First-principles data

When Be2PbSiP4 (I-4) (at the lattice parameters of Be2GeSiP4) is calculated with DFT (r2SCAN) (remark: doubtful: the gap is so narrow that the bands may be crossed or inverted), the calculated smallest direct gap is 0.787 eV. When elemental fluorine (R-3m) (3 GPa) is calculated with PBEsol+D3, the lowest optical phonon at the zone centre (negative if imaginary) is 58.71 cm⁻¹. When NaLaVO4 (P4/nmm) (-1.5% uniaxial deformation along [001]) is calculated with hybrid DFT (HSE06) (remark: not the ground state), the net magnetic moment is 0.14 μB per atom. We ran vdW-DF2 on BaGeF (R-3m) and found that its density of states within about 0.2 eV of the Fermi level is 0.111 states/eV per atom. We ran DFT (PBEsol) on RhSi2 (Fm-3m) and found that its volume is 14.9 Å³ per atom. We ran DFT (r2SCAN) on WC-type NbN (P-6m2) and found that its lowest optical phonon at the zone centre (negative if imaginary) is 520.5 cm⁻¹. We ran DFT (PBEsol) on PdNi2Al (P4/mmm) (-1.5% uniaxial strain along [001]) and found that its lowest optical phonon at the zone centre (negative if imaginary) is 153.9 cm⁻¹. We ran PET-OMAD-S (machine-learned potential) on MgZn5O6 (C222) and found that its volume is 11.8 Å³ per atom. When ordered In0.5Ga0.5S0.5Se0.5 (P3m1) ((0001) biaxial strain, ε = +1.5%) is calculated with r2SCAN+D3(BJ), the energy relative to the unstrained cell is 3.508 meV/atom and the mean in-plane stress, positive in tension is 1.482 GPa. We ran DFT (r2SCAN) on ordered In0.75Ga0.25Sb0.5As0.5 (Cm) and found that its formation energy is -0.28 eV per atom. When ordered Ta0.5Nb0.5Bi (Pmm2) is calculated with r2SCAN+SOC, the volume is 22.9 Å³ per atom. When Al4SbN3 (P21) is calculated with hybrid DFT (HSE06) (remark: without LO-TO splitting), the highest zone-center phonon frequency is 921 cm⁻¹.